We ran r2SCAN+SOC on V2Rh3 intermetallic in Immm and found that its formation energy from the elements is -0.38 eV per atom. When sodium beryllium antimonide (NaBeSb) in P6_3/mmc is calculated with SevenNet-l3i5+D3(BJ) (machine-learned potential), the formation energy from the elements is -0.15 eV per atom. When a sheet of MoVSe4 in Pm (1 layer) is calculated with r²SCAN (remark: doubtful: it includes the strain energy of another functional's geometry), the formation energy from the elements is -0.73 eV per atom. When Co5PdNi6 intermetallic in Cmmm is calculated with HSE (remark: doubtful: it includes the strain energy of another functional's geometry), the formation energy from the elements is -0.12 eV per atom. We ran AM05 on LaZrPd2 in P4/mmm (remark: doubtful: it includes the strain energy of another functional's geometry) and found that its formation energy from the elements is -0.62 eV per atom. We ran GGA-PBEsol on SrScCuTe3 in P21/m and found that its formation energy from the elements is -1.12 eV per atom. We ran GGA-PBEsol on magnesium cobalt silicide (Mg2Co2Si) in P4/mbm and found that its formation energy from the elements is -0.24 eV per atom. We ran GGA-PBEsol on Co6Ga5Al intermetallic in Cmmm and found that its formation energy from the elements is -0.38 eV per atom. We ran GGA-PBEsol on WRu2Ga in P4/mmm and found that its formation energy from the elements is -0.20 eV per atom. We ran PET-OMat-S (machine-learned potential) on DyIr2Si2 in I4/mmm and found that its formation energy from the elements is -1.09 eV per atom. When Fe3Co2Pt7Ni2 intermetallic in P4/mmm is calculated with HSE, the formation energy from the elements is -0.46 eV per atom. We ran MACE-MPA-0 (machine-learned potential) on barium strontium yttrium oxide (BaSrY2O5) in Cm and found that its formation energy from the elements is -3.22 eV per atom.